* NiGe2O6 (space group P42/mnm): r2SCAN, quasi-harmonic to first order average linear CTE at room temperature (r2SCAN) 5.4 ppm/K, r²SCAN mean coefficient of linear thermal expansion (CLTE) between 300 and 1000 K 7.2 ppm/K, r2SCAN-calculated mean Grüneisen constant at room temperature 1.24, α_V B_T (300 K, r²SCAN) 3.83 MPa/K